Computed values

ZrTiSSe3 in P1 / rVV10 / volume 23.7 Å³ per atom
TiNb2Ru3 in P-3m1, (10-10) surface, 7.6 Å thick / HSE06 / work function Φ 3.79 eV